With ωB97X-D3(BJ), we obtain for gaseous BBr3(PMe3)⁺ (doublet, cation of: tribromo(trimethylphosphine)boron) a maximum Hirshfeld net spin (α − β) at any one bromine centre of 0.49 and a trimethylphosphine ligand spin population (Hirshfeld analysis) of 0.00.
With ωB97X-D3(BJ), we obtain for gaseous InBr3(thf)⁻ (doublet, anion of: tribromo(tetrahydrofuran)indium) a maximum Hirshfeld net spin (α − β) at any one bromine centre of 0.16 and a Hirshfeld spin population on the tetrahydrofuran ligand of 0.00.